Computed values

r²SCAN+D3(BJ) gives a freestanding sheet of monoclinic Hf2TiSnS8 in No. 12 (2 layers) an IP of 6.68 eV.
HSE06 gives a neutral Co vacancy in MgZrCo4 in F-43m (24-atom cell) an electronic DOS in a window of about ±0.4 eV centered on the Fermi energy of 0.312 states/eV per atom, a spin polarization near the Fermi level of 21.28 % and a highest spin moment of any atom of 1.920 μ_B.
r²SCAN+D3(BJ)+SOC predicts that the (11-20) surface of TiPo in P63/mmc (9.3 Å film) has an electronic DOS in a window of about ±0.4 eV centered on the Fermi energy of 1.155 states/eV per atom.
PBEsol predicts that a neutral S vacancy (V(S)) in hexagonal Hf4ZnN2S in No. 187 (32-atom cell, from the pure elements) has a formation energy E_f of 3.82 eV.
r²SCAN+rVV10 predicts that a neutral Ni vacancy (V(Ni)) in cubic MnRuNiAl in No. 216 (32-atom cell) has an electronic DOS in a window of about ±0.4 eV centered on the Fermi energy of 0.591 states/eV per atom, a spin polarization near the Fermi level of 57.12 %, a total spin moment per cell of 32.44 μ_B and a highest spin moment of any atom of 3.581 μ_B.
PBEsol gives Cl substituting for O (site 4 of 4) in Na4CoO4 in P-1 (1 in 16) (remark: not the ground state; doubtful) a calculated largest energy gap near the Fermi level of 0.225 eV.
LDA gives a neutral Ir vacancy in Ti2Ir6B in Fm-3m (36-atom cell, from the pure elements) (remark: doubtful: it includes the strain energy of another functional's geometry) a formation energy E_f of 2.51 eV.
r2SCAN gives monoclinic InCuHfSeS2 in No. 11 a formation energy from the elements of -1.04 eV/atom.
r2SCAN gives orthorhombic FeRh2Al8(001) in No. 71 (5.3 Å film) (remark: not the ground state) a mean nearest-neighbor separation of 2.489 Å, a slab thickness between the outermost nuclei of 3.978 Å and a smallest interatomic separation of 2.420 Å.
r²SCAN+D3(BJ)-ATM predicts that the (110) surface of Nb4Ru5Zn in P4/mmm (6.7 Å film) has a calculated E_gap of 0.00 eV.
r²SCAN+SOC gives the (11-20) surface of YHfN2 in R-3m (6.5 Å film) an electronic DOS in a window of about ±0.2 eV centered on the Fermi energy of 0.505 states/eV per atom.
rigid-ion Morse (force field) predicts that monoclinic ZnGe2O5 in No. 15 has a volume of 11.3 Å^3/atom.
r²SCAN+SOC predicts that a neutral Pd vacancy (V(Pd)) (site 3 of 4) in tetragonal Mg2TaPd9 in No. 123 (24-atom cell) has an electronic DOS in a window of about ±0.4 eV centered on the Fermi energy of 0.603 states/eV per atom.
PBEsol predicts that a neutral As-on-In antisite (As(In)) in orthorhombic In2Al2P3As in No. 42 (32-atom cell, from the pure elements) has a formation energy E_f of 1.75 eV.
HSE06 predicts that tetragonal PdGaAl(100) in No. 107 (8.3 Å film) (remark: doubtful: it includes the strain energy of another functional's geometry) has a surface energy σ of 1.10 J/m^2.
HSE06 predicts that the (010) surface of Sn5S6 in C2/m (11.2 Å film) has a surface energy σ of 0.37 J/m^2.